Simulation summary

Calculations on Dy2MgO6Ti [Pm] with DFT-HSE06 (remark: 4f levels left out) yield a computed E_gap of 4.9 eV. Calculations on As4PdS2Se6Tl2 [P-1] with DFT-HSE06 yield a computed direct band gap of 1.60 eV and a computed band gap with SOC of 1.41 eV. Calculations on spinel MnFe2O4 [Fd-3m] with r2SCAN+U yield a formation energy from the elements of -1.8 eV atom⁻¹. Measurements on it find a formation enthalpy of -1226.3 kJ/mol (298 K). Calculations on CaAlZr6N8 [R3m] with DFT-r2SCAN yield a shear modulus G of 144 GPa and an elastic modulus of 356 GPa.